First-principles data

[DFT-r2SCAN] AuGeTm in P63mc, no. 186: minimum Au–Ge interatomic distance = 2.62 Å, minimum Tm–Au interatomic distance = 2.93 Å
[r2SCAN+rVV10] Cl4LiPbRb in P21/m, no. 11: minimum Li–Cl interatomic distance = 2.28 Å, minimum Pb–Cl interatomic distance = 2.89 Å, minimum Rb–Cl interatomic distance = 3.17 Å
[DFT-r2SCAN] F6Fr2La in P-62m, no. 189: minimum La–F interatomic distance = 2.41 Å, minimum Fr–F interatomic distance = 3.01 Å
[DFT-r2SCAN] CuAg3Zn12 in P4/mmm: minimum Cu–Zn interatomic distance = 2.62 Å, shortest Zn–Zn bond length = 2.62 Å, minimum Ag–Zn interatomic distance = 2.73 Å
[DFT-r2SCAN] CIn2NSc6 in Fm-3m, no. 225: minimum Sc–N interatomic distance = 2.24 Å, minimum Sc–C interatomic distance = 2.26 Å, minimum Sc–In interatomic distance = 3.18 Å
[DFT-r2SCAN] LaN4Ta2 in Cmcm, no. 63: minimum Ta–N interatomic distance = 2.04 Å, minimum La–N interatomic distance = 2.53 Å
[r2SCAN+rVV10] Cs2AcScTe4 in P2/m: minimum Sc–Te interatomic distance = 3.00 Å, minimum Ac–Te interatomic distance = 3.29 Å, minimum Cs–Te interatomic distance = 3.70 Å
[DFT-r2SCAN] Ge2LiPd2Y in P-3m1, no. 164: minimum Pd–Ge interatomic distance = 2.50 Å, minimum Li–Pd interatomic distance = 2.66 Å, minimum Y–Ge interatomic distance = 3.04 Å
[r2SCAN+rVV10] Cl10Cs4Pb3 in I4/mmm, no. 139: minimum Pb–Cl interatomic distance = 2.81 Å, minimum Cs–Cl interatomic distance = 3.37 Å
[DFT-r2SCAN] Sr2Au4Ga3Bi in P-4m2: minimum Au–Ga interatomic distance = 2.51 Å, minimum Au–Bi interatomic distance = 2.88 Å, minimum Sr–Au interatomic distance = 3.43 Å
[DFT-r2SCAN] CuGe4O12Y2 in P-1, no. 2: minimum Ge–O interatomic distance = 1.73 Å, minimum Cu–O interatomic distance = 1.95 Å, minimum Y–O interatomic distance = 2.25 Å
[r2SCAN+rVV10] GeSc5Te5 in C2/m, no. 12: minimum Sc–Ge interatomic distance = 2.70 Å, minimum Sc–Te interatomic distance = 2.86 Å
[DFT-r2SCAN] Co2Mg5Y4 in P2/m, no. 10: shortest Co–Co bond length = 2.48 Å, minimum Y–Co interatomic distance = 2.77 Å, shortest Mg–Mg bond length = 3.01 Å, minimum Mg–Co interatomic distance = 3.07 Å
[r2SCAN+rVV10] Ce2Cs3S6Tb in C2/m, no. 12: minimum Tb–S interatomic distance = 2.79 Å, minimum Ce–S interatomic distance = 2.87 Å, minimum Cs–S interatomic distance = 3.47 Å
[DFT-r2SCAN] K2RuO3 in P63/m: minimum Ru–O interatomic distance = 1.77 Å, minimum K–O interatomic distance = 2.70 Å
[DFT-r2SCAN] Au2Ta in I4/mmm, no. 139: minimum Ta–Au interatomic distance = 2.86 Å
[DFT-r2SCAN] Pd3Pt2V in Cmmm, no. 65: minimum V–Pt interatomic distance = 2.68 Å, minimum Pd–Pt interatomic distance = 2.70 Å, shortest Pd–Pd bond length = 2.73 Å
[DFT-r2SCAN] Ca3Ge3Pd2 in Cmcm, no. 63: minimum Pd–Ge interatomic distance = 2.54 Å, minimum Ca–Ge interatomic distance = 3.05 Å
[r2SCAN+rVV10] C9H4I2OS2 in P21/c, no. 14: minimum C–H interatomic distance = 1.08 Å, minimum C–O interatomic distance = 1.23 Å, shortest C–C bond length = 1.36 Å, minimum C–S interatomic distance = 1.71 Å, minimum C–I interatomic distance = 2.07 Å
[DFT-r2SCAN] HgCrIO6 in P312: minimum I–O interatomic distance = 1.90 Å, minimum Cr–O interatomic distance = 1.97 Å, minimum Hg–O interatomic distance = 2.38 Å
[DFT-r2SCAN] ErYMgS4 in Imma: minimum Mg–S interatomic distance = 2.49 Å, minimum Er–S interatomic distance = 2.71 Å, minimum Y–S interatomic distance = 2.73 Å
[DFT-r2SCAN] Ba3Pt8Sr in R3m, no. 160: shortest Pt–Pt bond length = 2.77 Å, minimum Ba–Pt interatomic distance = 3.26 Å, minimum Sr–Pt interatomic distance = 3.26 Å
[r2SCAN+rVV10] Pb5S6Sn in C2/m, no. 12: minimum Sn–S interatomic distance = 2.91 Å, minimum Pb–S interatomic distance = 2.95 Å
[DFT-r2SCAN] Sc8InGa2 in Immm: minimum Sc–Ga interatomic distance = 2.86 Å, shortest Sc–Sc bond length = 3.01 Å, minimum Sc–In interatomic distance = 3.09 Å